Computed values

crystal & symmetry & theory & remark & energy of mixing from Te2As2Se and Te2P2Se in the R-3m structure [meV/atom] \\
\hline
Te4As3PSe2 & Cm, monoclinic & rVV10 & doubtful: the cell and its end members may not have kept one structure & 1.253 \\
Te2AsPSe & C2/m, monoclinic & LDA & doubtful: the cell and its end members may not have kept one structure & 10.23 \\